Computed values

Within r²SCAN, Sn₂In₃ (space group R3̄m, #166) is found to have a hull distance of 111 meV per atom.
Within r²SCAN with HSE06 band edges, Cl on O's site in scheelite-type BaWO4 (space group I41/a) (in the growth that favours it most) is found to have a midgap formation energy of 1.14 eV.
Rh4AuIn5 (space group P4/mmm) was studied in r²SCAN, where its Vzz at the Au nucleus equals 6.78 ×10²¹ V/m², its Au-site field-gradient asymmetry parameter equals 0.00, its Au NQCC (absolute value) equals 89.7 MHz and its maximum gold nuclear quadrupole resonance (NQR) frequency equals 44.9 MHz.
Within r²SCAN + spin-orbit coupling, CoNbP (space group Pnma, #62) is found to have an orbital contribution to the Co magnetic moment with spins oriented along the a axis of 0.025 μB.
La4Ir3 (space group I-43d) was studied in r²SCAN, where its Ir NQCC (absolute value) equals 465 MHz and its maximum iridium nuclear quadrupole resonance (NQR) frequency equals 233 MHz.
Within r²SCAN+U+rVV10, SnCrIn₂Br₆ (space group P1̄, #2) is found to have an absolute difference between majority- and minority-spin VBM energies of 0.32 eV and an E_CBM(opposite spin) − E_CBM of 1.00 eV.
The 193Ir Mössbauer parameters of Ir₂Gd₂O₇ (space group Fd3̄m, #227) was studied in r²SCAN, where its Ir quadrupole splitting equals -1.72 mm/s, its Vzz at the Ir nucleus equals -11.2 ×10²¹ V/m² and its Ir-site field-gradient asymmetry parameter equals 0.00.
Within r²SCAN, the 193Ir Mössbauer parameters of Ir₂Ni₄Fe (space group C2/m, #12) is found to have an Ir quadrupole splitting of -0.61 mm/s, a Vzz at the Ir nucleus of -3.46 ×10²¹ V/m² and an Ir-site field-gradient asymmetry parameter of 0.95.